DFT results

CdB2HfO6 (space group R-3), under biaxial strain of +0.8% in the (0001) plane by PBEsol -> strain normal to the (0001) plane -1.025 %
zincblende hafnium carbide (space group F-43m), under 4 GPa by MS2 -> volume 15.4 Å³ per atom
Li8VO6 (space group R-3), under biaxial strain of +2.25% in the (0001) plane, other dimensions fixed by PW91 (remark: doubtful: the average over energy may be far from the value at the Fermi level itself, and can even change the other way) -> density of states within about 0.4 eV of the Fermi level 0.242 states/eV per atom
AlBNP (space group P3m1), under 5 GPa by PBE (remark: without LO-TO splitting) -> highest zone-center phonon 854 cm⁻¹
ordered Ge0.3Si0.7 (space group Imm2), under biaxial strain of +3% in the (001) plane, other dimensions fixed by rVV10 -> hole mass (harmonic mean over directions) 0.148 m_e
HfZrTiTe6 (space group R3) by PBE -> density of states within about 0.2 eV of the Fermi level 0.392 states/eV per atom
silver niobate (space group R3c) by PBEsol -> density 6.884 g/cm³, mean distance to the nearest neighbour 1.993 Å, lattice constant a 5.479 Å, lattice constant c 13.85 Å, mean distance from the Ag site to its 6 nearest neighbours 2.544 Å; vs experiment: AgNbO3 (perovskite type): density = 6.782 g/cm³ (X-ray cell volume)
NaLaHf2O6 (space group I-42m), +2% biaxial strain in the (110) plane by r2SCAN (remark: doubtful) -> electron effective mass 1.34 electron masses
InGe2SbS5, atomically thin sheet, biaxially strained in plane by +1.2% by PBE (remark: doubtful) -> ionization energy 5.68 eV
TaNbMo3 (space group R3m) by r2SCAN -> density of states within about 0.2 eV of the Fermi level 0.475 states/eV per atom
CaCNSb (space group R3m), under 1.5 GPa by PBE0@PBE -> calculated band gap 1.28 eV
B4N3Sb (space group Cm) by PET-OMat-S (machine-learned potential) -> formation energy -0.33 eV per atom
GdYN2 (space group P-6m2), under 15 GPa by PBEsol -> change in volume -8.865 %
Co2Ag2AlAs (space group P3m1) by PBE -> lattice constant a 4.042 Å, lattice constant c 6.516 Å, density 7.846 g/cm³, mean distance to the nearest neighbour 2.434 Å
Y2Mn12As7 (space group P-3) by PBE -> lattice constant a 9.921 Å, lattice constant c 3.665 Å
PVO4 (space group Cmmm) by PBEsol (remark: not the ground state) -> magnetic moment 0.21 μB per atom